{"formula": "Sc2In2S", "sg": "R-3m", "xc": "r2SCAN meta-GGA", "calculated band gap [eV]": 0.00}
{"formula": "Ag2Cu5", "sg": "I4/mmm", "xc": "HSE06 hybrid DFT", "calculated band gap [eV]": 0.00}
{"formula": "RbNaTlBi", "sg": "R3m", "case": "(11-20) facet, 7.9 Å film", "xc": "DFT-LDA", "calculated band gap [eV]": 0.36}
{"formula": "LaScNi2Sn2", "sg": "P-3m1", "case": "(10-10) surface, 7.6 Å film", "xc": "HSE06 hybrid DFT", "calculated band gap [eV]": 0.00}
{"formula": "AgBF5", "sg": "P4/n", "xc": "r2SCAN meta-GGA", "calculated band gap [eV]": 0.00}
{"formula": "Y5GaGe3", "sg": "Cm", "xc": "HSE06 hybrid DFT", "calculated band gap [eV]": 0.00}
{"formula": "CoTi2S4", "sg": "C2/m", "case": "(001) facet, 15.3 Å film", "xc": "HSE06 hybrid DFT", "calculated band gap [eV]": 0.00}
{"formula": "RbClF", "sg": "I4/mmm", "case": "(100) facet, 7.9 Å film", "xc": "r2SCAN meta-GGA", "calculated band gap [eV]": 2.31}
{"formula": "GdPtSi", "sg": "I41md", "case": "(110) facet, 5.8 Å film", "xc": "HISS", "calculated band gap [eV]": 0.00}
{"formula": "In5AsSb4", "sg": "Imm2", "case": "(010) facet, 11.4 Å film", "xc": "DFT (PBEsol)", "calculated band gap [eV]": 0.48}
{"formula": "TiFe2Al5", "sg": "I4/mmm", "case": "(100) facet, 3.9 Å film", "xc": "r2SCAN meta-GGA", "calculated band gap [eV]": 0.00}
{"formula": "In2AlTe4", "sg": "I-42m", "xc": "HISS+SOC", "calculated band gap [eV]": 0.00}
{"formula": "PtAu", "sg": "P63/mmc", "case": "(10-10) facet, 12.1 Å film", "xc": "MVS", "calculated band gap [eV]": 0.00, "expt.": "bulk Au0.5Pt0.5 (alloy): band gap = 0 eV (metallic, no gap)"}
{"formula": "FeSc2Ge2", "sg": "Immm", "xc": "DFT (PBEsol)", "calculated band gap [eV]": 0.00}
{"formula": "Pb3Sn2SeTe4", "sg": "I4/mmm", "case": "(110) facet, 6.3 Å film", "xc": "HISS", "calculated band gap [eV]": 1.11}
{"formula": "Sc3Ir2Zn", "sg": "P4/mmm", "case": "(101) facet, 12.1 Å film", "xc": "v2-sregTM", "calculated band gap [eV]": 0.00}
{"formula": "MgTiO3 perovskite", "sg": "Pnma", "xc": "TPSSh", "calculated band gap [eV]": 3.46, "expt.": "MgTiO3 (R-3): band gap = 3.7 eV (298 K)"}
{"formula": "clinopyroxene CaZnGe2O6", "xc": "DFT (PBEsol)", "calculated band gap [eV]": 2.51}
{"formula": "PtSn2", "sg": "P21/c", "case": "(001) surface, 12.0 Å film", "xc": "DFT (PBEsol)", "calculated band gap [eV]": 0.00}
{"formula": "Ag2CdGeSe3Te", "sg": "Amm2", "xc": "DFT (PBEsol)", "calculated band gap [eV]": 0.00}
{"formula": "La5Pt2", "sg": "C2/c", "case": "(001) facet, 3.6 Å film", "xc": "r2SCAN meta-GGA", "calculated band gap [eV]": 0.00}
{"formula": "Ag4Hg2SiGeS8", "sg": "Pm", "xc": "HSE06 hybrid DFT", "calculated band gap [eV]": 1.60}
{"formula": "Mn5Al", "sg": "Cmmm", "case": "(100) surface, 5.8 Å film", "xc": "PBEsol+DMFT", "calculated band gap [eV]": 0.00}
{"formula": "SrPtAl6", "sg": "P4/mmm", "xc": "HSE06 hybrid DFT", "calculated band gap [eV]": 0.00}